compound & space group & method & electronic DOS in a window of about ±0.2 eV centered on the Fermi energy [states/eV per atom] \\
\hline
Nb4Al3 & P6/mmm & r²SCAN+SOC & 0.848 \\